With rev-vdW-DF2, we obtain for the band of the C-H stretch of CH bonded to two C and Ir (2 modes per cell) at the reacting site after the step Pt(MeCp)Me3 → Pt(MeCp)Me2* + Me* on bare (111)-oriented Ir (1.0 nm² cell) (remark: other bonds also changed, which the equation doesn't show; the product may have lower forms) an average bond length for the stretching mode of 1.105 Å.

Calculations on the band of the antisymmetric N-C stretch of CH2 bonded to C and N (mixed with the rock of CH3 bonded to C; rock of CH2 bonded to C and N; one mode per cell) at the reacting site after the step O-H* + SiMe3(NEt2) → O-SiMe2(NEt2)* + CH4 on a-SiO2 surface at a coverage of 4.1 OH/nm² (1.5 nm² cell) with rev-vdW-DF2 (remark: one small patch, and a learned potential made the glass; the product may have lower forms) yield an average bond length for the stretching mode of 1.487 Å.

Calculations on the band of the Si-N stretch of NH2 bonded to Si (4 modes per cell) on Si(100)-(2×1) with coadsorbed NH2 and H (one pair per dimer, all NH2 along one edge of the dimer row) (1.2 nm² cell) with PBEsol yield an average bond length for the stretching mode of 1.751 Å.

Calculations on the band of the O-H stretch of hydrogen-bonded OH bonded to Ga and In (one mode per cell) at the reacting site before the step O-H* + AlMe3 → O-AlMe2* + CH4 on a-InGaZnO4 surface at a coverage of 6.9 OH/nm² (1.2 nm² cell) with PBEsol (remark: one small patch, and a learned potential made the glass) yield an average bond length for the stretching mode of 1.003 Å.